Formula; Case; Functional; Remark; Reorganisation energy λ for q = +1, starting at the q = 0 equilibrium geometry [eV]; Huang–Rhys factor in charge state +1, starting from the geometry of charge state 0; Accepting-mode phonon energy ħΩ for charge state +1, along the +1/0 configuration coordinate [meV]; Reorganisation energy λ for q = 0, starting at the q = +1 equilibrium geometry [eV]; Huang–Rhys factor in charge state 0, starting from the geometry of charge state +1; Accepting-mode phonon energy ħΩ for charge state 0, along the +1/0 configuration coordinate [meV]
Si; nitrogen on a lattice site (N_Si), net spin 0 μB at charge +1 and 1 μB at charge 0; HSE06; such values missed their lab check; 0.46; 13; 37; 0.28; 14; 21